1. CsCaMnO3 in Cmce: PBE+U formation energy per atom -2.18 eV per atom
2. rutile WO2 in P42/mnm: r2SCAN meta-GGA (remark: doubtful: it includes the strain energy of another functional's geometry) formation energy per atom -2.01 eV per atom [lab value: WO2 (monoclinic, P21/c): formation enthalpy -589.5 kJ/mol (298 K)]